DFT results

At the GGA-PBE level, Ti2GaAl (P4/mmm) (+0.75% biaxial strain in the (001) plane) shows a min. optical phonon freq. at Γ (imag. as negative) of 151.7 1/cm.
At the MACE-MPA-0+D3(BJ) (machine-learned potential) level, AgCdO4P (Cmcm) shows a min. optical phonon freq. at Γ (imag. as negative) of 46.46 1/cm.
According to GGA-PBE, GaN3Sc2 (Immm) (at 5 GPa) has a min. optical phonon freq. at Γ (imag. as negative) of 111.0 1/cm, an average ε∞ of 9.741 and a directionally averaged long-wavelength refractive index of 3.121.
According to SevenNet-l3i5+D3(BJ) (machine-learned potential), Mg2NaO10Ta3 (P4/mmm) has a min. optical phonon freq. at Γ (imag. as negative) of -162.4 1/cm.
At the SevenNet-l3i5 (machine-learned potential) level, CaPbS6W2 (P4/mmm) shows a min. optical phonon freq. at Γ (imag. as negative) of -119.9 1/cm.
According to CHGNet 0.3.0+D3(BJ) (machine-learned potential), ordered Cd0.5Zn0.5Te (P3m1) has a min. optical phonon freq. at Γ (imag. as negative) of 16.01 1/cm.
At the GGA-PBE level, O4SiZr (Cmmm) (on the lattice of TiSiO4) shows a min. optical phonon freq. at Γ (imag. as negative) of -91.63 1/cm.
At the CHGNet 0.3.0 (machine-learned potential) level, Cl3CsGe (Pm-3m) (on the lattice of CsGeBr3) shows a min. optical phonon freq. at Γ (imag. as negative) of -194.2 1/cm.